First-principles data

| compound | symmetry | case | functional | remark | formation energy ΔEf with the Fermi level at the center of the bandgap [eV] | thermodynamically stable charge state at EF = E_VBM + Eg/2 [e] |
|---|---|---|---|---|---|---|
| Al8As7Sb | F-43m | Sc_Al center, ordered alloy, 16e Wyckoff site, 4-fold As coordination, average bond length 2.48 Å, chemical potentials of the pure elements | r²SCAN with HSE06 band edges | not checked against measurements | -0.64 | 0.00 |